crystal & system & functional & remark & result \\
\hline
single Sc atom on freestanding pristine monolayer 1H-MoSe$_2$ & at the site where it adsorbs & r2SCAN+rVV10 & this method missed its lab check & distance from the sheet's mid-plane 3.43 Å \\
one Zn atom on free-standing monolayer h-BN with a six-atom hole (one ring) & where it lands & r2SCAN+rVV10 & this method missed its lab check & distance from the sheet's mid-plane 0.01 Å \\
single Ga atom on freestanding pristine monolayer 1H-WS$_2$ & at the site where it adsorbs & r2SCAN+rVV10 & this method missed its lab check & distance from the sheet's mid-plane 3.45 Å \\
isolated Ru atom on suspended single-layer h-BN containing a V_B, strained 6% biaxially in tension & at the site where it adsorbs & r2SCAN+rVV10 & this method missed its lab check & distance from the sheet's mid-plane 0.82 Å \\
unsupported defect-free monolayer hexagonal BN carrying a single oxygen atom & transition-state structure for through-plane transport & r2SCAN+rVV10 & bonds of the sheet break open & distance from the sheet's mid-plane 0.12 Å; Bader charge of O -1.17 e; magnetic moment in the PAW sphere of O 0.00 μB; shortest distance from the guest O to the sheet's B 1.29 Å; shortest distance from the guest O to the sheet's N 1.38 Å; largest displacement of an atom of the sheet 1.38 Å \\
single Sb atom on freestanding pristine monolayer 1H-MoS$_2$ & at the site where it adsorbs & r2SCAN+rVV10 & this method missed its lab check & distance from the sheet's mid-plane 3.94 Å \\
one Mn adatom on free-standing monolayer h-BN with a four-atom hole (one N and its three neighbours) whose 6 rim atoms each carry one H & activated state for permeation through the membrane & r2SCAN+rVV10 & - & distance from the sheet's mid-plane 0.00 Å; Bader charge of Mn 0.28 e; Hirshfeld moment of Mn 4.49 μB; net spin moment 5 μB; shortest Mn-N distance 2.15 Å; deformation energy of the sheet 0.83 eV \\
lone copper atom on a free-standing one-layer 1H-MoS$_2$ membrane with one vacant S column (two S atoms missing) & at the site where it adsorbs & r2SCAN+rVV10 & this method missed its lab check & distance from the sheet's mid-plane 1.94 Å \\
one K atom on free-standing monolayer 1H-MoS2 with a 21.8° tilt boundary of pentagons and heptagons, with Mo-Mo bonds & at the transition state for passing through & r2SCAN+rVV10 & - & distance from the sheet's mid-plane 0.00 Å; Bader charge of K 0.50 e; Hirshfeld moment of K 0.00 μB; net spin moment 1 μB; shortest K-Mo distance 2.40 Å; shortest K-S distance 2.69 Å \\
individual Au atom on a free-standing 1H-MoS$_2$ membrane with a hole of one Mo atom and the six S atoms bonded to it & at the site where it adsorbs & r2SCAN+rVV10 & this method missed its lab check & distance from the sheet's mid-plane 0.01 Å \\
one Zn atom on free-standing pristine graphene & where it lands & r2SCAN+rVV10 & this method missed its lab check & distance from the sheet's mid-plane 3.27 Å \\
single Pd atom on free-standing graphene with a V4 pore formed by removing a C atom together with its three nearest neighbours, 6 rim atoms each capped by one H & at the site where it adsorbs & r2SCAN+rVV10 & this method missed its lab check & distance from the sheet's mid-plane 0.85 Å \\
lone sodium atom on a free-standing one-layer 1H-TaS$_2$ membrane with one vacant S column (two S atoms missing) & at the site where it adsorbs & rev-vdW-DF2 & the same calculation in r2SCAN+rVV10 missed its lab check & distance from the sheet's mid-plane 2.96 Å \\
single Ir atom on freestanding graphene containing a C monovacancy at 6% biaxial tension & at the site where it adsorbs & r2SCAN+rVV10 & this method missed its lab check & distance from the sheet's mid-plane 0.84 Å \\
one Re atom on free-standing graphene with a four-atom hole (one C and its three neighbours) whose 6 rim atoms each carry one H & at the transition state for passing through & r2SCAN+rVV10 & - & distance from the sheet's mid-plane 0.10 Å; Bader charge of Re 1.11 e; Hirshfeld moment of Re 1.31 μB; net spin moment 1 μB; shortest Re-H distance 1.63 Å; shortest Re-C distance 1.93 Å \\
one Mg atom on free-standing monolayer 1H-WSe2 with a vacancy of one W and all its six Se neighbours & at its deepest site & r2SCAN+rVV10 & - & distance from the sheet's mid-plane 0.00 Å; Bader charge of Mg 1.47 e; Hirshfeld moment of Mg 0.02 μB; net spin moment 2 μB; shortest Mg-W distance 3.15 Å \\